Simulation summary

| Compound | Space group | System | Theory | Cell parameter along the c axis [Å] | Crystal density [g/cm3] | Average distance from each atom to its closest neighbor [Å] | Shortest Cu–neighbor distance in the first coordination shell [Å] | Largest Cu–ligand distance in the first coordination shell [Å] | (100) out-of-plane strain [%] |
|---|---|---|---|---|---|---|---|---|---|
| tetragonal Sn3CuO4 | P4mm | -0.8% (100) biaxial strain | PBE+D3(BJ) | 4.599 | 6.003 | 2.062 | 1.959 | 1.959 | 0.169 |